1. Si (Fd-3m) doped with 1.85 at.% substitutional Bi (9.2×10²⁰ cm⁻³), non-SOC calculation, ordered array of neutral impurities, host at its undoped r2SCAN lattice constants: HSE06 on r2SCAN geometries (remark: this method missed its lab check) optical effective mass (undoped host with as many electrons in rigid bands) 0.355 m_e, unscreened plasma energy (undoped host with as many electrons in rigid bands) 1.89 eV
2. GaMe3 adsorbed on bare bixbyite In2O3(111), coverage 0.56 per nm², intact: r2SCAN+rVV10 (remark: not checked against measurements; at best metastable, as a reacted form is lower in r2SCAN+rVV10) adsorption energy (negative if bound) -1.63 eV
3. O-site N dopant in amorphous InGaZnO (In/Ga/Zn = 2/2/1), O site originally coordinated by three In at 2.05, 2.07 and 2.14 Å, Fermi level at the CBM, relative to ½N2 and ½O2: DD-PBE0 (remark: a learned potential made the glass; not checked against measurements, and a related check on crystals missed; one site in one model) formation energy (charge +1) 5.61 eV, formation energy (charge -1) 3.53 eV
4. cubic Rh (elemental rhodium) (Fm-3m), Cu substituting for Rh at an intrinsic stacking fault (ISF) on (111): r²SCAN (remark: this method missed its lab check) change in the fault energy per 1% of sites (estimated for a dilute random solution) -8.1 mJ/m²
5. amorphous InGaZnO4 (cooled at 270 K/ps), O atom (bonded to 4 In at 2.18 to 2.27 Å), defect-free, quenched sample 8: r²SCAN (remark: such values missed their lab check; a learned potential made the glass) quadrupole coupling C_Q of ¹⁷O -1.99 MHz, field-gradient asymmetry η 0.34
6. amorphous In-Ga-Zn oxide (In:Ga:Zn = 2:3:1), O atom (bonded to 1 In, 1 Ga and 1 Zn; 3.35 Å from the defect) at an O vacancy holding two H (charge 0; as two H on metals; the missing O was bonded to 1 In and 2 Ga; nearest metals Ga at 1.8 Å, In at 2.1 Å, Ga at 2.5 Å, Zn at 3.3 Å and Ga at 3.4 Å): LAK on r2SCAN geometries (remark: such values missed their lab check; a learned potential made the glass) quadrupole coupling C_Q of ¹⁷O 4.86 MHz
7. Ni(CH3N(CH3)CH2C(CH3)O)* → Ni* + CH3N(CH3)CH2C(CH3)O* on Ni/Si-terminated NiSi(111): harmonic transition-state theory on rev-vdW-DF2 (remark: this method missed its lab check on barriers; the barrier may be too low, as DFT didn't follow the whole path) log10 of the forward rate constant in s⁻¹ (200 °C) 5.4, log10 of the forward rate constant in s⁻¹ (300 °C) 6.8, log10 of the forward rate constant in s⁻¹ (400 °C) 7.7, log10 of the backward rate constant in s⁻¹ (300 °C, per site at unit coverages) 4.2
8. gas-phase reaction Sn(iPr)(NMe2)3 → SnH(iPr)(NMe2)2 + MeN=CH2: ωB97M(2)//PBE0-D3(BJ) (remark: not checked against measurements) activation enthalpy at 298 K (one step) 239.1 kJ/mol
9. iPrOH adsorbed on Si(110), with one H on each top Si atom, coverage 0.80 per nm², intact: RPBE-D3//r2SCAN+rVV10 (remark: not checked against measurements) adsorption energy (negative if bound) -0.27 eV
10. adsorbed SiH4 on alpha-quartz SiO2(0001), 9.7 geminal SiOH/nm², molecular adsorption, coverage 0.70 nm⁻²: HSE06-D3//r2SCAN+rVV10 (remark: the same calculation in r2SCAN+rVV10 missed its lab check) adsorption energy (negative if bound) -0.22 eV
11. tetragonal Al3Nb (niobium trialuminide) (I4/mmm), V_Nb, D0_22 structure: PBEsol + dilute-defect thermodynamics with r2SCAN vibrations (remark: the same calculation in r2SCAN missed its lab check on diffusion in compounds) log10 of the equilibrium concentration per lattice site at 400 °C (stoichiometric crystal) -12.4, log10 of the equilibrium concentration per lattice site at 400 °C (0.2 at.% excess Al) -2.6, log10 of the equilibrium concentration per lattice site at 400 °C (0.2 at.% excess Nb) -19.8
12. gaseous c-C3H6, name: cyclopropane: B2GP-PLYP-D3(BJ)//ωB97X-D3(BJ) vertical ionization energy 10.84 eV, adiabatic ionization energy 9.67 eV
13. the reaction SiCl3N(CH3)2* → SiCl2N(CH3)2* + Cl* on Si-terminated PtSi(011) (axes b < a < c): rev-vdW-DF2 Si-Cl distance in the transition state (breaking bond) 2.15 Å, magnitude of the transition state's imaginary frequency (rigid slab) 116 cm-1, net Bader charge on the adsorbate in the transition state -0.24 e, zero-point correction to the forward barrier -0.03 eV
14. clean GaN(0001)-(2×2) with Ga adatoms, reaction H2(g) → H* + H* (dissociative adsorption; H goes to the Ga adatom and H to the Ga rest atom) at an adatom and the nearest rest atom (bare Ga and bare Ga), surface cell area 1.05 nm²: transition-state theory on RPBE//r2SCAN+rVV10 (remark: r2SCAN+rVV10 missed its lab check on barriers) log10 of the rate of crossing the barrier in s⁻¹ (from the gas at 1 Torr, per free site, 700 °C) 1.2, log10 of the rate of crossing the barrier in s⁻¹ (from the gas at 1 Torr, per free site, 900 °C) 1.7, log10 of the rate of crossing the barrier in s⁻¹ (from the gas at 1 Torr, per free site, 1100 °C) 2.0
15. a-In–Ga–Zn–O with cation ratio In:Ga:Zn = 10:1:1, O atom (bonded to 2 In and 2 Zn at 1.91 to 2.21 Å), quenched, defect-free, sample ID 2: LAK on r2SCAN geometries (remark: such values missed their lab check; a learned potential made the glass) quadrupole coupling C_Q of ¹⁷O 2.73 MHz
16. vacuum-separated Hf0.5Zr0.5O2 (100) slab containing 6 cation planes and constructed from the antipolar orthorhombic structure (space group Pbca), top and bottom each with 2 NH instead of O per 27 Å² cell, alternating atomic layers of Hf and Zr, (hkl) in the 10.0 × 5.2 × 5.1 Å setting: HSE06 on r2SCAN+rVV10 geometries (remark: not checked against measurements; sensitive to the arrangement of H) magnitude of the difference between its faces' vacuum levels 0.00 eV, change in ionisation energy from the bare film (from the bulk band edge, mean of both faces) -1.61 eV
17. V_O defect in amorphous In-Ga oxide, In/Ga = 2/1, sample #2, 180 atoms: HSE (remark: a learned potential made the glass; not checked against measurements; the RPA puts such levels lower in energy) transition level below conduction band (+2/0, between each charge's most stable site) -0.44 eV
18. GaAs (gallium monoarsenide): r²SCAN distance from As to Ga (the 4 nearest Ga) 2.46 Å, stretching force constant between As and Ga (the 4 nearest Ga) 5.9 eV/Å²
19. aqueous cleavage of the Sn-O bond of Sn(OH)3-OGa(OH)2(H2O) (a cluster model of an oxide of In, Ga, Zn or Sn, such as IGZO or ITO) by HF with H3O⁺, reactants plus 3 explicit H2O, preformed etchant complex conc. 1 M, incoming group attaches to the metal first: r2SCAN-D4/SMD//B3LYP-D4 (remark: this method missed its lab check; in ωB97M-V/SMD it lies below a neighboring minimum, so is no barrier from that side; includes the metal's uptake of water; the metal may hold too few waters; forms with a further bridge, which can be much lower, were left out) Gibbs energy of the second transition state relative to the separated reactants (2 H transfers, 25 °C) -80.6 kJ/mol
20. amorphous HfO2 surface with an OH density of 6.7 nm⁻², reaction [C5H7O2]* + Hf(OtBu)4 → OtBu* + [C5H7O2]Hf(OtBu)3* (Hf(OtBu)4 = tetrakis(tert-butoxo)hafnium) at a full inhibitor layer of acetylacetone (enol) (bound by Hacac + OH* → C5H7O2* + H2O; 3.3 per nm²), 1.19 nm² supercell, gas pressure 10 Pa: transition-state theory on ωB97M-V//r2SCAN+rVV10 (remark: not checked against measurements; a higher saddle may lie on the way; a product has no bond to the surface, and might desorb; an unconfirmed saddle; crowded by its periodic images; one patch of a glass that a learned potential made; with estimated vibrations) log10 of the net rate per site in s⁻¹, ignoring competing reactions (150 °C) -33.5, log10 of the net rate per site in s⁻¹, ignoring competing reactions (250 °C) -28.7, log10 of the net rate per site in s⁻¹, ignoring competing reactions (350 °C) -25.4
21. CF3CCF2⁻ formation from gas-phase CF3CH=CF2 by electron attachment with loss of a neutral hydrogen atom, parent molecule: 1,1,3,3,3-pentafluoropropene: r2SCAN-D4//ωB97X-D3(BJ) (remark: not checked against measurements) thermochemical threshold energy at 0 K 2.01 eV
22. NO/(2×1)-O/W(110) with half a monolayer of threefold-site O, molecular adsorption, coverage 0.88 nm⁻²: rev-vdW-DF2 (remark: not checked against measurements) adsorption energy (negative if bound) -2.91 eV
23. bare TiN(100) slab, reaction Mo(C6H6)2 → C12H11Mo* + H* (by C-H scission, on the surface's metal atoms), 1.16 nm² supercell, gas pressure 10 Pa: transition-state theory on rev-vdW-DF2//r2SCAN+rVV10 (remark: this method missed its lab check on sticking probabilities) Arrhenius activation energy of the reaction from the adsorbed state (250 °C) 1.07 eV, log10 of the rate constant of the reaction from the adsorbed state in s⁻¹ (250 °C) 2.1
24. MoCl2* + H* → MoCl* + HCl* on Si-terminated Mo5Si3(110): RPBE//rev-vdW-DF2 (remark: only an estimate, as no saddle converged) activation barrier from the separately adsorbed reactants 1.56 eV
25. CuAu-I ordered In0.5Ga0.5As, Hf_i migration, an ordered alloy, path: the lowest for long-range travel within one plane, charge +2: r²SCAN (remark: not checked against measurements) migration barrier 1.13 eV
26. aqueous cleavage of the Ge-S bond of Ge(OH)3-SGeH3 (a cluster model of sulfur-passivated germanium) by water, 3 additional explicit water molecules, pure water, associative mechanism: LC-ωPBE-D3(BJ)/SMD//B3LYP-D4 (remark: this method missed its lab check) Gibbs energy barrier at 25 °C (largest rise from the reactants or any minimum reached first) 93.7 kJ/mol, log10 of the Eyring rate per bond in s⁻¹ (25 °C, in pure water) -3.6
27. gaseous WCl5(OiPr), name: pentachloro(isopropoxo)tungsten: ωB97X-D3(BJ) Hirshfeld charge on the W atom 0.62 e, least positive Hirshfeld charge on one Cl atom -0.15 e, most positive Hirshfeld charge on one Cl atom -0.12 e, Hirshfeld charge on the isopropoxo ligand 0.08 e
28. TeBr + Br⁻ channel of DEA to gaseous TeBr2: r2SCAN-D4//ωB97X-D3(BJ) (remark: not checked against measurements) thermochemical threshold energy at 0 K -1.23 eV
29. cubic Cu (copper) (Fm-3m), cleavage fracture on a (111) plane decorated with Pb_Cu substitutional defects, 4.52 Pb atoms/nm² (1 per 4 primitive surface cells), charge-neutral supercell, cleaved between atomic layers 2.06 Å apart: r2SCAN+rVV10 on r2SCAN geometries (remark: the same calculation in r2SCAN missed its lab check) change in the relaxed work of separation per Pb atom (its segregation energy from the crystal to the new surface, negative if it embrittles) -2.59 eV, relative change in the relaxed work of separation (from the pure crystal's) -50.4 %
30. gaseous [Sr(OEt)2]2: PBE0-D3(BJ) shortest Sr-O distance (centre to ligand) 2.178 Å, longest Sr-O distance (centre to ligand) 2.544 Å, intrinsic atomic orbital charge on the central Sr 1.83 e, Bader charge on the central Sr 1.64 e, distance between the two central atoms 3.189 Å
31. gas-phase dissociation SnF4(AsH3)⁺ (in loosely held pieces) → SnF4 + AsH3⁺: ωB97M-V//ωB97X-D3(BJ) (remark: not checked against measurements) dissociation energy at 0 K 0.39 eV
32. cubic Hg3Tl (Pm-3m), relaxed using the r2SCAN functional: r2SCAN + spin-orbit coupling + Boltzmann transport with a constant mean free path (remark: the same calculation in r2SCAN missed its lab check) ordinary weak-field Hall coefficient at 295 K (negative if electron-like) -6.12 ×10⁻¹⁰ m³/C